hydrogenated amorphous SiCN with 39 atomic percent hydrogen (simulated as Si36N22C28H54), reaction Si-CH3 + HBr → Si-Br + CH4 of one molecule with one Si-CH3 bond, at one 1.87 Å bond picked for a low product, with the attacked Si bonded to 2 N and 2 C, and the leaving C to 3 H and 1 Si at angles of 110°, 111° and 113° to the bond, in the product / r2SCAN+rVV10 (remark: the glass is a bond-switching model) / distance between the attacked Si and the Br of the molecule: 2.28 Å
O-transfer step from adsorbed CH3C(O)O to the Ir(111) surface, CH3C(O)O* → CH3CO* + O* / r2SCAN+rVV10//rev-vdW-DF2 (remark: the same calculation in rev-vdW-DF2 missed its lab check) / forward activation barrier from the adsorbed reactant: 1.41 eV
oxidative addition RhCl(CO)(g) + SiH2Cl2(g) → Rh(SiH2Cl)Cl2(CO)(g) / transition-state theory with Eckart tunneling on PW6B95-D3(BJ)//ωB97X-D3(BJ) (remark: the same calculation in ωB97M-V missed its lab check on rates; a lower saddle may exist; needs a change of spin, so may be far slower; overstated, as the saddle lies below the reactants; may be far slower at low pressure) / log10 of the high-pressure-limit rate constant (cm³ molecule⁻¹ s⁻¹) for the singlet pathway at 100 °C: -10.6 / log10 of the high-pressure-limit rate constant (cm³ molecule⁻¹ s⁻¹) for the singlet pathway at 200 °C: -11.4 / log10 of the high-pressure-limit rate constant (cm³ molecule⁻¹ s⁻¹) for the singlet pathway at 300 °C: -11.9 / log10 of the high-pressure-limit rate constant (cm³ molecule⁻¹ s⁻¹) for the singlet pathway at 400 °C: -12.3
aqueous [Si(C2H5O2)(OH)3], tetrahedral, singlet, ligand bound by 1 alcohol O, protonated at alcohol O; ligand, in any protonation state: ethylene glycol / ωB97M-V/SMD//B3LYP-D4 with 12 explicit outer waters / total IAO charge on the outer water molecules: 0.07 e
amorphous indium zinc oxide (In:Zn = 1:1) with self-trapped holes forming a peroxide defect of charge +2, on atoms within a few Å of an O site at the VBM, initial bond lengths O–Zn 1.95, 1.97, 2.16 Å and O–In 2.17 Å / HSE06 (relaxed in HSE06) (remark: a learned potential made the glass; not checked against measurements, and a related check on crystals missed; one site in one model) / effective electron correlation energy (U): -1.08 eV
excess Mo atom in non-crystalline W39Si23N38, optimized from starting points in the largest free-volume pockets, avg. over sites / r²SCAN (remark: not checked against measurements; a learned potential made the glass; the glass settled further at some sites) / insertion energy relative to bulk Mo: 0.09 eV
gas-phase ion-pair formation e⁻ + CH2NHMe → MeN=CH2⁺ + H⁻ + e⁻, parent molecule: methylaminomethyl radical / PBE0-D3(BJ)//ωB97X-D3(BJ) (remark: not checked against measurements) / thermodynamic threshold (T = 0 K): 9.85 eV
interstitial H in amorphous In-Ga oxide (In:Ga = 3:1) / HSE06 (relaxed in HSE06) (remark: a learned potential made the glass; not checked against measurements; the RPA puts such levels lower in energy; some of its traps are shallow in r2SCAN, and may ionise in a larger cell) / σ[ε(+1/-1)], site-to-site: 0.22 eV / SD of the (+1/-1) CTL over sites, with any downhill hop taken in both charge states: 0.19 eV / standard deviation of ε(+1/-1) across sites (hydride only for q = -1): 0.20 eV
the aqueous conversion of [BiF2(OH)(H2O)2] (square pyramidal, singlet) to [BiF2(OH)(H2O)3] (octahedral, singlet), balanced by liquid water / ωB97M-V/SMD//B3LYP-D4 with 12 explicit outer waters and a learned potential's vibrations (remark: not checked against measurements; unsure by about 10 kJ/mol) / standard-state Gibbs free energy change (25 °C): 13.0 kJ/mol
free pair of neutral cobalt and copper atoms, lowest-energy electronic solution found, classical scattering integral over the repulsive part of the pair potential, Co impact on Cu at rest, energy as E_lab / scalar-relativistic r2SCAN (remark: not checked against measurements) / nuclear stopping cross-section ε_n at an incident energy of 193 eV: 317 eV Å² / nuclear stopping cross-section ε_n at an incident energy of 578 eV: 593 eV Å² / nuclear stopping cross-section ε_n at an incident energy of 1927 eV: 1040 eV Å² / nuclear stopping cross-section ε_n at an incident energy of 5782 eV: 1650 eV Å²
excess Cu atom in non-crystalline TiSi2O6, Fermi level at the middle of the band gap / HSE06 on r2SCAN geometries (remark: not checked against measurements; a learned potential made the glass) / preferred charge state: 1 e
bare RuAl(110), F atom (in F4W; bonded to W, and to Ru of the surface) of reacted WF6 (split into F4W (on Al and Ru) and 2 × F (on Al and Ru)), coverage 1.00 per nm² / RPBE ΔSCF on r2SCAN+rVV10 geometries (remark: its lab check passed, but had no case like this; other products may be lower) / F 1s BE (vs. E_F, one-point calibration to experiment): 684.73 eV
clean Si(001)-2×1, reaction SiHCl3(g) → SiCl3* + H* (dissociative adsorption) at neighbouring atoms of two dimers in one row (bare Si and bare Si), 2.36 nm² cell / transition-state theory on rev-vdW-DF2//r2SCAN+rVV10 (remark: r2SCAN+rVV10 missed its lab check on barriers; the path was followed in a higher electronic state) / log10 of the surface reaction rate constant in s⁻¹, starting from the adsorbed state, at 800 °C: 11.4 / log10 of the surface reaction rate constant in s⁻¹, starting from the adsorbed state, at 1000 °C: 11.5
Ga2O3 with an amorphous structure, H atom (neighbours Ga at 1.69 Å (which has 4 O), Ga at 1.72 Å (3 O); nearest O at 2.54 and 2.59 Å) at an O vacancy holding one H (charge 0; as H on metal; the missing O was bonded to 3 Ga; nearest metals Ga at 1.6 Å, Ga at 2.0 Å, Ga at 2.1 Å, Ga at 3.3 Å and Ga at 3.4 Å) / LAK on r2SCAN geometries (remark: not checked against measurements; a learned potential made the glass; this form is never the stable one in HSE06) / ¹H isotropic hyperfine coupling constant: 97 MHz / smallest-magnitude principal value of the ¹H hyperfine tensor: 84.0 MHz / principal ¹H hyperfine coupling constant of intermediate magnitude: 87.0 MHz / principal ¹H hyperfine coupling constant of greatest magnitude: 120 MHz
hydroxylated (0001) surface of wurtzite-type ZnO, bearing 5.6 bridging OH groups per square nanometre, reaction O-H* + SnBr4 → O-SnBr3* + HBr (first ligand exchange), surface cell area 1.08 nm² / RPBE//r2SCAN+rVV10 (remark: r2SCAN+rVV10 missed its lab check on barriers; a higher saddle may lie on the way; the polar slab has an unscreened field; the saddle covers only a later part of the step; the saddle may be that of another motion) / E_a (relative to the adsorbed state): 2.17 eV / transition state energy with respect to the isolated reactants: 1.03 eV / reverse barrier from the adsorbed products: 0.09 eV / overall energy barrier including desorption (largest rise from any state to a later one): 2.17 eV
thermal ALD, film: MoSi2, starting surface: tetragonal MoSi2(112), Si-terminated, pulse sequence: MoCl4, SiH4, doses: 10 Pa for 2 s then 100 Pa for 10 s, with 5 s purges / a mean-field microkinetic model on rev-vdW-DF2 (worse than guessing on published processes) (remark: this model missed its lab check; some by-products' volatility is assumed; saturation is unsure, as dense layers rebuild the surface; no growth of MoSi2; that may be false, as this functional puts deposition too far uphill; not yet steady) / net Mo GPC at 200 °C: 0.012 atoms/nm² / net Si GPC at 200 °C: -0.012 atoms/nm²
F at the asymmetric 61.9° grain boundary (1 -5 5)/(-7 -1 1) (Σ17) in fluorite CoSi2, lowest-lying configuration found, 3.96 solute atoms nm⁻² / r²SCAN (remark: the solute changed the boundary's structure; a lower structure may exist) / shortest F–Si interatomic distance: 1.62 Å / mean Bader charge on solute F: -0.91 e / ⟨V_Voronoi⟩ of solute F: 15.7 Å3
copper (Cu) (#225), under uniaxial compression along [110], all other stress components relaxed / r²SCAN (remark: past the first instability in r2SCAN) / true compressive stress at 20% compression: 135.3 GPa / true compressive stress at 22% compression: 170.4 GPa / true compressive stress at 24% compression: 213.1 GPa / true compressive stress at 26% compression: 264.1 GPa / true compressive stress at 28% compression: 325.1 GPa / true compressive stress at 30% compression: 397.2 GPa
clean Ta(110) compared with amorphous SiO2 with an OH density of 4.1 nm⁻², initial uptake of HfCl4 with no inhibitor, gas-phase precursor at a pressure of 10 Pa / transition-state theory on optB88-vdW//r2SCAN+rVV10 (no better than guessing on published processes) (remark: r2SCAN+rVV10 missed its lab check on sticking probabilities; first steps on ideal surfaces, not a film's selectivity; one patch of a glass that a learned potential made; the slab has a lower form; this approach missed its lab check on selectivity; uptake on Ta(110) may be too high) / log10 uptake rate on Ta(110) minus log10 uptake rate on SiO2 at 150 °C: 0.0 / log10 uptake rate on Ta(110) minus log10 uptake rate on SiO2 at 250 °C: 0.0 / log10 uptake rate on Ta(110) minus log10 uptake rate on SiO2 at 350 °C: 0.1
clean tungsten (110) surface, reaction [C9H15N2]* + Hf(NMe2)4 → NMe2* + [C9H15N2]Hf(NMe2)3* (Hf(NMe2)4 = tetrakis(dimethylamido)hafnium) at a full inhibitor layer of 1,3-diisopropylimidazol-2-ylidene (bound by IiPr → C9H15N2* + ½ H2; 1.3 per nm²), 1.48 nm² supercell, gas pressure 10 Pa / transition-state theory on rev-vdW-DF2//r2SCAN+rVV10 (remark: not checked against measurements; from a constrained structure, not a true saddle; the final products' energy is unknown; with estimated vibrations) / log10 of the net turnover frequency in s⁻¹ at 150 °C, neglecting competing reactions: -33.4 / log10 of the net turnover frequency in s⁻¹ at 250 °C, neglecting competing reactions: -28.3 / log10 of the net turnover frequency in s⁻¹ at 350 °C, neglecting competing reactions: -24.8
InGaZnO4 (R3m) containing 3.1×10²¹ cm⁻³ of Sb_Zn defects (25% of Zn sites), crystalline, Ga and Zn in distinct layers, ordered neutral dopants, lattice constants fixed at pristine r2SCAN values, dopant site symmetry m, SOC neglected / r²SCAN (remark: not checked against measurements; its carriers are neither clearly free nor bound; the valence band edge is ill-defined) / calculated VBM-referenced mean energy of the in-gap impurity band (IB): 1.22 eV / calculated E_bottom(in-gap impurity band) − E_V: 0.37 eV / calculated upper edge of the dopant-induced band in the gap with respect to the valence-band maximum: 1.51 eV / fractional occupancy f of the in-gap impurity band: 100 % / weight of the in-gap impurity states on the Sb site: 29 % / degree of localisation of the in-gap impurity band on the atoms neighbouring Sb: 51 %
adsorbed cyclo-C(CH2CH3)CH2CH2CH2CH2CH on the (0001) surface of ruthenium / r2SCAN+rVV10//rev-vdW-DF2 (remark: the same calculation in rev-vdW-DF2 missed its lab check) / E_ad (negative = bound): -1.93 eV / formation energy relative to CH4(g) and H2(g): 5.25 eV
(-111)-oriented monoclinic HfO2 after surface hydroxylation (2.3 × 10¹⁴ terminal and 2.3 × 10¹⁴ bridging OH groups/cm²), C atom (in C13H17Hf; bonded to H, 2 C and Hf; one of 8 alike) of the adsorbed product of the step O-H* + Hf(MeCp)2Me(OMe) → O-Hf(MeCp)2Me* + MeOH, 0.76 nm⁻² coverage / HSE06 ΔSCF on r2SCAN+rVV10 geometries (remark: its lab check passed, but had no case like this; the product may have lower forms) / C 1s BE (vs. E_vac of the adsorbate-free surface, one-point calibration to experiment): 289.59 eV
gaseous MoF5(NHtBu), name: (tert-butylamido)pentafluoromolybdenum / ωB97X-D3(BJ) / shortest Mo–F bond length (central atom to ligand): 1.829 Å / maximum Mo–F distance (central atom to ligand): 1.849 Å / Mo-N internuclear distance: 1.897 Å / smallest angle between two Mo–F bonds at the same Mo atom: 85 ° / max. bond angle F-Mo-F: 168 ° / smallest F–Mo–N bond angle: 79 °